| Formula | Space group | Method | Remark | Net magnetic moment [μB per atom] |
|---|---|---|---|---|
| NaSb₇Te₂ | R3̄m | r2SCAN+rVV10 | - | 0.00 |
| BF₄Li | P3₁21 | r²SCAN | - | 0.00 |
| GeLi₃ | Fm3̄m | r²SCAN | - | 0.00 |
| AsCaLi | Pnma | HSE06 | - | 0.00 |
| B₆Mg₄O₁₃ | I4̄3m | r²SCAN | - | 0.00 |
| YZrNi2Ge4 | Immm | r²SCAN | - | 0.00 |
| CdN₃O₆Rb | R3 | r²SCAN | - | 0.00 |
| AlNb₂Re | Fm3̄m | PBEsol | - | 0.00 |
| AuInTi₆ | Fm3̄m | r²SCAN | - | 0.99 |
| InNa₂Pt | F4̄3m | r²SCAN | - | 0.00 |
| Ba3MnN3 | P63/m | r2SCAN+rVV10 | - | 0.00 |
| Ru₇Sb₃Ti₅ | R3m | r²SCAN | the magnetic order is undecided | 0.04 |
| SrSnGeSe3S | Ama2 | r²SCAN | - | 0.00 |
| O₂Te₃Th₂ | P4mm | r2SCAN+rVV10 | - | 0.00 |
| Ca₂H₅Rh₂ | P4/mmm | r²SCAN | - | 0.00 |
| Al₂Ga₂Li | Cmmm | r²SCAN | - | 0.00 |
| I₆Li₂Sn | P3̄1m | r2SCAN+rVV10 | - | 0.00 |
| AuNaS | Cmcm | HSE06 | - | 0.00 |
| Ac3AlS6 | Cmc21 | r²SCAN | - | 0.00 |
| HoInLiNd | F4̄3m | r²SCAN | 4f moments left out; the magnetic order is undecided | 0.08 |
| matlockite-type FISr | - | r²SCAN | - | 0.00 |
| AsTe₄Y | P4mm | r2SCAN+D4 | - | 0.00 |
| cubic AsBaPt | - | r²SCAN | - | 0.00 |
| Bi4O7 | P212121 | r2SCAN+rVV10 | - | 0.00 |